First-principles data

When Al on Ga's site with added H near the interface of amorphous SiO2 on amorphous InGaZnO4 (0.3 Å into the amorphous InGaZnO4 from interface 1) is calculated with r2SCAN (remark: one site in one model; not checked against measurements), the binding energy (positive if bound) relative to interstitial H 6.0 Å into the amorphous InGaZnO4 (Fermi level at the VBM of amorphous InGaZnO4) is 0.09 eV, the binding energy (positive if bound) relative to interstitial H 6.0 Å into the amorphous InGaZnO4 (Fermi level at mid-gap of amorphous InGaZnO4) is 0.09 eV and the binding energy (positive if bound) relative to interstitial H 6.0 Å into the amorphous InGaZnO4 (Fermi level at the CBM of amorphous InGaZnO4) is 0.09 eV.